1. bare W(110), reaction MoOCl4 → MoOCl3* + Cl* at a full inhibitor layer of acetic acid (bound by AcOH → C2H3O2* + ½ H2; 7.4 per nm²), less one molecule per cell,, 1.48 nm² cell: rev-vdW-DF2//r²SCAN+rVV10 (remark: not checked against measurements; a product has no bond to the surface, and might desorb; the inhibitors move aside, over an unknown barrier) reaction energy from the separated reactants to the adsorbed products -1.42 eV
2. solid Rh(C5Me5)(cod), molecular crystal, SG P21/c, 4 f.u./primitive cell, hypothetical packing modeled on the Co analog: rev-vdW-DF2 (remark: this method missed its lab check on differences between like compounds; probably too high, as the crystal has no thermal expansion or disorder; a very soft mode may overstate the entropy and pressure) S_gas − S_solid at 298 K and 1 bar 219 J/(mol K)
3. SiGe (space group F-43m) doped with Sb to 1.5×10²¹ cm⁻³ (6.25% substitution of Si), ordered-alloy model without spin-orbit coupling, periodic arrangement of neutral dopant atoms, undoped bulk r2SCAN cell dimensions: HSE06 on r²SCAN geometries (remark: not checked against measurements) Fermi-surface band velocity as a fraction of the undoped band's, corrected for folding by the dopant superlattice 1.01, unfolded-band spectral weight at kF 93 %, Sb character of the band at the Fermi surface 8.9 %, projected weight of the undoped band on the atom to be replaced, at the Fermi surface 3.0 %
4. clean Rh(111), Al atom (in CH3AlCl; bonded to C and Cl, and to 3 Rh of the surface) of reacted AlMe2Cl (split into CH3AlCl (on Rh) and CH3 (on Rh)), surface coverage 1.01 nm⁻²: r²SCAN on r²SCAN+rVV10 geometries (remark: other products may be lower) Al Bader charge (ground state) 2.13 e, Bader charge on core-ionised Al, counting the hole's positive charge 1.53 e, Bader electrons gained by the adsorbate upon core-hole creation (overestimates the charge transfer) 1.36
5. amorphous oxide of Ga and Zn in the atomic ratio 1:1, O atom (neighbours Ga at 1.87 Å (which has 4 O), Ga at 1.89 Å (3 O), Ga at 1.93 Å (4 O); 2.81 Å from the defect) at an O vacancy (charge +1; the missing O was bonded to 2 Ga and 1 Zn; nearest metals Ga at 1.8 Å, Zn at 2.1 Å, Ga at 2.6 Å, Zn at 3.2 Å and Ga at 3.5 Å): HSE06 on r²SCAN geometries (remark: not checked against measurements; a learned potential made the glass; this form is never the stable one in HSE06) ¹⁷O isotropic hyperfine coupling constant -58.8 MHz, smallest-magnitude principal component of the oxygen-17 hyperfine interaction -50.4 MHz, oxygen-17 principal hyperfine parameter A of intermediate magnitude -50.9 MHz, ¹⁷O hyperfine principal value (largest in magnitude) -75.0 MHz
6. adsorbed O3 on clean GaN(10-10), 1.01 intact molecules per nm²: RPBE-D3//r²SCAN+rVV10 (remark: not checked against measurements; at best metastable, as a reacted form is lower in r2SCAN+rVV10) electronic adsorption energy ΔE_ads, exothermic negative -2.04 eV
7. the gas-phase protolysis SiHCl3 + (CH3)3CNH2 → SiCl3NHC(CH3)3 + H2: transition-state theory with Eckart tunneling on PBE0-D3(BJ)//ωB97X-D3(BJ) (remark: the same calculation in ωB97M-V missed its lab check on rates) log10 of the high-pressure-limit rate constant (cm³ molecule⁻¹ s⁻¹) at 100 °C -32.3, log10 of the high-pressure-limit rate constant (cm³ molecule⁻¹ s⁻¹) at 200 °C -28.9, log10 of the high-pressure-limit rate constant (cm³ molecule⁻¹ s⁻¹) at 300 °C -26.6, log10 of the high-pressure-limit rate constant (cm³ molecule⁻¹ s⁻¹) at 400 °C -25.0
8. gold (Fm-3m), N interstitial at the (111) intrinsic stacking fault: PBEsol on rescaled r²SCAN geometries (VASP) (remark: not checked against measurements) E_seg at the most favorable fault site, negative for attraction to the fault -0.045 eV
9. α-Al2O3 (R-3c), Cu on Al's site, charge -2, Cu relaxed off the site: HSE distance r(Cu–O) to the 3 nearest O atoms adjacent to Cu or to its site before relaxation 1.93 Å, longitudinal force constant between Cu and each of the 3 nearest O atoms neighboring it or its starting site 8.3 eV/Å², d(Cu–O) for the 4th–6th nearest O atoms among those neighbouring Cu or its original site 2.49 Å, Cu–O stretching force constant for the 4th to 6th nearest O among the neighbors of Cu and of its initial site 0.6 eV/Å²
10. isolated F⁰–Tc⁰ atom pair, zero of energy at infinitely separated atoms, lowest electronic state obtained: scalar-relativistic CCSD(T) (remark: not checked against measurements; less sure, as one determinant describes the pair poorly) two-body interaction energy at 1.6 Å separation -2.575 eV
11. the gas-phase ion-pair formation e⁻ + Sr(O2CH) → Sr⁺ + O2CH⁻ + e⁻: B2GP-PLYP-D3(BJ)//ωB97X-D3(BJ) (remark: not checked against measurements) thermochemical threshold Eth(0 K) 6.90 eV
12. otherwise H-passivated Si(001)-(2×1) surface, band of the twist of SiH2 bonded to C and Ge (mixed with the rock of CH3 bonded to Si; one mode per cell) at the reacting site after the step SiH3CH3(g) → SiH2CH3* + H* (at the two atoms of one dimer (bare Ge and bare Ge)), 2.4 nm² surface cell: GGA-PBEsol (remark: not checked against measurements; the product may have lower forms; rough, from few k-points) infrared intensity per cell, sum of the two in-plane polarizations 2.4 km/mol
13. SiI4 adsorbed on Si-terminated ZrSi2(021) (axes c < a < b): detailed balance with unit sticking on optB88-vdW//rev-vdW-DF2 (remark: the same calculation in rev-vdW-DF2 missed its lab check on binding energies; some starts fell apart, so it may be short-lived) log10 of the rate constant for desorption in s⁻¹ at 200 °C 0.2, log10 of the rate constant for desorption in s⁻¹ at 300 °C 3.0, log10 of the rate constant for desorption in s⁻¹ at 400 °C 5.0
14. amorphous InGaZnO_x (In/Ga/Zn molar ratio 2/1/3), Zn atom (bonded to 5 O; 3.04 Å from the defect) at interstitial H (charge +1; as a hydroxyl; nearest metals Zn at 2.5 Å, In at 2.7 Å, In at 2.7 Å, In at 2.7 Å and Zn at 2.9 Å): LAK on r²SCAN geometries (remark: such values missed their lab check; a learned potential made the glass; includes a lasting rearrangement of the glass) ⁶⁷Zn quadrupole coupling constant (C_Q) 19.6 MHz
15. amorphous InGaZnO4 (cooled at 3 K/ps), Ga atom (bonded to 5 O; 3.45 Å from the defect) at an O vacancy (charge 0; the missing O was bonded to 3 In and 1 Zn; nearest metals Zn at 1.7 Å, In at 1.8 Å, In at 2.6 Å, In at 3.1 Å and In at 3.3 Å): LAK on r²SCAN geometries (remark: such values missed their lab check; a learned potential made the glass) NQCC C_Q for Ga-71 17.6 MHz
16. gas-phase reaction CH3CH2OH + Si(O)(OSiH3)3 → CH2CH2OH + Si(OH)(OSiH3)3, second reactant: a molecular model of a non-bridging oxygen, which is an Si-O radical; surface modeled: silica: transition-state theory with Eckart tunneling on ωB97M-V//ωB97X-D3(BJ) (remark: not checked against measurements; overstated, as the saddle lies below the reactants) log10 of the high-pressure-limit rate constant (cm³ molecule⁻¹ s⁻¹) at 100 °C -14.3, log10 of the high-pressure-limit rate constant (cm³ molecule⁻¹ s⁻¹) at 200 °C -14.7, log10 of the high-pressure-limit rate constant (cm³ molecule⁻¹ s⁻¹) at 300 °C -15.0, log10 of the high-pressure-limit rate constant (cm³ molecule⁻¹ s⁻¹) at 400 °C -15.1